Calculated properties

Calculations on LaCo₂AsN [Cmcm] with DFT (r2SCAN) yield a shear elastic modulus of 75 GPa and an E-modulus of 192 GPa.

Calculations on AgMg₂AlSe₄ [Pmn2₁] with DFT (r2SCAN) yield a shear elastic modulus of 17 GPa and an E-modulus of 47 GPa.

Calculations on Pt₅InSi [P4/mmm] with DFT (r2SCAN) yield a shear elastic modulus of 74.9 GPa and an E-modulus of 202 GPa.

Calculations on Zr₂NbC₃ [Immm] with DFT (r2SCAN) yield a shear elastic modulus of 192 GPa and an E-modulus of 461 GPa.

With DFT (r2SCAN), we obtain for sudburyite (PdSb) [P63/mmc] a shear elastic modulus of 33 GPa and an E-modulus of 91 GPa.

Calculations on KAs [P212121] with DFT (r2SCAN) yield a shear elastic modulus of 9 GPa and an E-modulus of 23 GPa.

Calculations on Nb₄N₅ [I4/m] with DFT (r2SCAN) yield a shear elastic modulus of 171 GPa and an E-modulus of 429 GPa.

Calculations on AgCrO₄ [P1̄] with r2SCAN+U yield a shear elastic modulus of 18 GPa and an E-modulus of 45 GPa.

Calculations on Sr₃GaN₃ [P6₃/m] with DFT (r2SCAN) yield a shear elastic modulus of 41 GPa and an E-modulus of 103 GPa.

With r2SCAN+rVV10, we obtain for ThNiIn [P6̄2m] a shear elastic modulus of 42.7 GPa and an E-modulus of 113 GPa.

Calculations on ReO3-type AlF₃ with DFT (r2SCAN) yield a shear elastic modulus of 84 GPa and an E-modulus of 210 GPa.

Calculations on ReN2 [P21/c] with DFT (r2SCAN) yield a shear elastic modulus of 272 GPa and an E-modulus of 667 GPa.